Calculated properties

## β-Ca3N2, native N interstitial, in the growth environment that most promotes this defect
r2SCAN with HSE06 band edges results
charge-state +1 formation energy (E_F at the VB maximum): 0.16 eV

## ordered Hf0.5Ti0.5O2 (space group #2), vanadium substituting for Hf, in the growth environment that most promotes this defect
r2SCAN with HSE06 band edges results
remark: further charges may be stable
charge-state +1 formation energy (E_F at the VB maximum): -1.71 eV
charge-state 0 formation energy (E_F at the VB maximum): 0.81 eV
charge-state -1 formation energy (E_F at the VB maximum): 3.76 eV
charge-state -2 formation energy (E_F at the VB maximum): 7.76 eV

## c-In2O3, W substituting for In, 24d site (0.28, 0, 0.25), growth conditions most favorable to the defect
r2SCAN with HSE06 band edges results
remark: further charges may be stable; Its formation energy is below zero at every Fermi level, so either the crystal takes up this defect in bulk, or a competing phase that would limit it isn't listed
charge-state +3 formation energy (E_F at the VB maximum): -7.60 eV
charge-state +2 formation energy (E_F at the VB maximum): -5.45 eV

## In7GaP8 (space group F-43m), Mn on Ga's site, in the growth that favours it most
r2SCAN+rVV10 with HSE06 band edges results
charge-state 0 formation energy (E_F at the VB maximum): 1.19 eV

## zircon-type ScVO4, Cr substituting for Sc, in the growth environment that most promotes this defect
r2SCAN with HSE06 band edges results
charge-state +1 formation energy (E_F at the VB maximum): -0.03 eV

## NaHf2(AsO4)3 (space group R-3c), Al on Hf's site, in the growth that favours it most
r2SCAN with HSE06 band edges results
remark: further charges may be stable
charge-state 0 formation energy (E_F at the VB maximum): 1.94 eV
charge-state -1 formation energy (E_F at the VB maximum): 3.65 eV

## TeOF2 (space group #4), antisite F on the O sublattice, Wyckoff position 2a at (0.2, 0.54, 0.94), chemical potentials most favourable to the defect
r2SCAN+rVV10 with HSE06 band edges results
remark: further charges may be stable
charge-state +1 formation energy (E_F at the VB maximum): -2.32 eV
charge-state 0 formation energy (E_F at the VB maximum): 1.42 eV

## Y3CuO6 (space group #2), vanadium substituting for Cu, atomic chemical potentials pinned by the products of host decomposition
r2SCAN with HSE06 band edges results
remark: further charges may be stable
charge-state +2 formation energy (E_F at the VB maximum): -0.28 eV

## TiAs2O7 (space group C2/c), interstitial As, in the growth that favours it most
r2SCAN with HSE06 band edges results
remark: further charges may be stable
charge-state +1 formation energy (E_F at the VB maximum): 0.41 eV

## TiSn3O8 (space group #71), N substituting for O, Wyckoff position 4h (0, 0.2, 0.5), at the chemical potential limit most favourable to the defect
r2SCAN with HSE06 band edges results
charge-state +3 formation energy (E_F at the VB maximum): 0.70 eV

## BiVO4 (space group #60), native vanadium interstitial, in the growth environment that most promotes this defect
r2SCAN with HSE06 band edges results
remark: further charges may be stable
charge-state +1 formation energy (E_F at the VB maximum): -0.78 eV

## tetragonal LaOF (space group P4/nmm), F vacancy, in the growth that favours it most
r2SCAN with HSE06 band edges results
remark: further charges may be stable
charge-state 0 formation energy (E_F at the VB maximum): 0.36 eV

## In(SeO3)(OH) (space group #2), Mg substituting for In, 2i, frac. coords. 0.31 0.69 0.49, growth conditions minimizing the defect's E_form
r2SCAN with HSE06 band edges results
remark: further charges may be stable
charge-state 0 formation energy (E_F at the VB maximum): 1.34 eV

## rocksalt CaS, N substituting for S, in the growth environment that most promotes this defect
r2SCAN with HSE06 band edges results
remark: further charges may be stable
charge-state +3 formation energy (E_F at the VB maximum): 0.46 eV

## AgCuIn2S4 (space group #121), Mn substituting for Cu, in the growth environment that most promotes this defect
r2SCAN with HSE06 band edges results
remark: further charges may be stable
charge-state +1 formation energy (E_F at the VB maximum): -0.47 eV

## wurtzite BP (space group P63mc), interstitial B, in the growth that favours it most
r2SCAN with HSE06 band edges results
charge-state -2 formation energy (E_F at the VB maximum): 9.88 eV

## ScNbO4 (space group #30), Ti substituting for Nb, in the growth environment that most promotes this defect
r2SCAN with HSE06 band edges results
charge-state 0 formation energy (E_F at the VB maximum): 1.71 eV
charge-state -1 formation energy (E_F at the VB maximum): 2.82 eV

## RbLaW2O8 (space group #12), antisite W on the La sublattice, in the growth environment that most promotes this defect
r2SCAN with HSE06 band edges results
charge-state -3 formation energy (E_F at the VB maximum): 17.62 eV

## monoclinic HfO2 (space group P21/c), interstitial Hf, in the growth that favours it most
r2SCAN with HSE06 band edges results
remark: further charges may be stable
charge-state +1 formation energy (E_F at the VB maximum): 1.10 eV

## cubic BaSnO3, native Sn interstitial, in the growth environment that most promotes this defect
r2SCAN with HSE06 band edges results
remark: further charges may be stable
charge-state +4 formation energy (E_F at the VB maximum): -1.63 eV
charge-state +3 formation energy (E_F at the VB maximum): 0.03 eV
charge-state +2 formation energy (E_F at the VB maximum): 2.07 eV
charge-state +1 formation energy (E_F at the VB maximum): 4.55 eV
charge-state 0 formation energy (E_F at the VB maximum): 7.05 eV

## beta-HfMo2O8 (space group C2/c), Fe on Hf's site, in the growth that favours it most
r2SCAN with HSE06 band edges results
charge-state +2 formation energy (E_F at the VB maximum): 1.02 eV
charge-state +1 formation energy (E_F at the VB maximum): 1.85 eV
charge-state 0 formation energy (E_F at the VB maximum): 2.81 eV
charge-state -1 formation energy (E_F at the VB maximum): 4.03 eV
charge-state -2 formation energy (E_F at the VB maximum): 7.84 eV

## K2NiF4-type Sr2SnO4 (space group #139), N substituting for O, 4c position, (x, y, z) = (0, 0.5, 0), growth chemical potentials minimizing the defect's E_form
r2SCAN with HSE06 band edges results
charge-state +2 formation energy (E_F at the VB maximum): -0.10 eV

## AgTaO3 (space group #167), vanadium substituting for Ta, atomic chemical potentials pinned by the products of host decomposition
r2SCAN with HSE06 band edges results
remark: further charges may be stable
charge-state +1 formation energy (E_F at the VB maximum): 0.43 eV
charge-state 0 formation energy (E_F at the VB maximum): 1.41 eV

## AgPO3 (space group #14), Ca substituting for Ag, in the growth environment that most promotes this defect
r2SCAN with HSE06 band edges results
charge-state +1 formation energy (E_F at the VB maximum): -0.30 eV